Computed values

amorphous InGaZnO4, H atom (neighbours Zn at 1.63 Å (which has 2 O), Zn at 1.65 Å (4 O); nearest O at 2.68 and 2.74 Å) at an O vacancy holding two H (charge 0; as two H on metals; the missing O was bonded to 1 Ga and 2 Zn; nearest metals Zn at 1.5 Å, Zn at 2.7 Å, Zn at 2.8 Å, Zn at 3.5 Å and Ga at 3.5 Å) by r2SCAN (remark: such values missed their lab check, which had only other elements; a learned potential made the glass; the structure isn't a minimum in HSE06; includes a lasting rearrangement of the glass) -> NQCC C_Q for ²H 0.102 MHz, EFG asymmetry parameter η 0.02